Simulation summary

β-trisilicon tetranitride (space group #176), pair made of a Si-on-N antisite defect and a N vacancy, charge -3, spin 1/2, on the N site with 3 Si at a mean 1.74 Å and the N site with 3 Si at a mean 1.74 Å, about C1 symmetry, nucleus: N with 3 Si at 1.71 to 1.86 Å, 1.86 Å from the atom with the most spin / HSE06 hybrid DFT / ¹⁴N A-tensor eigenvalue of smallest magnitude 49.3 MHz / intermediate-magnitude principal value of the ¹⁴N hyperfine tensor 49.6 MHz / ¹⁴N HFC tensor principal value of greatest magnitude 56.6 MHz / core spin-polarisation contribution to the ¹⁴N Fermi contact term -1.40 MHz